Simulation summary

Within r2SCAN+rVV10, AlCrO2(OH)2 (P3m1) is found to have a formation enthalpy of -2.23 eV per atom.
ThNCl (P4/nmm) was studied in HSE06+D3, where its formation enthalpy equals -2.39 eV per atom.
LuScCu2Si2 (P-6m2, no. 187) was studied in DFT-r2SCAN, where its formation enthalpy equals -0.66 eV per atom.
Fe(OH)Cl (P6_3mc, no. 186) was studied in r2SCAN+rVV10, where its formation enthalpy equals -1.17 eV per atom.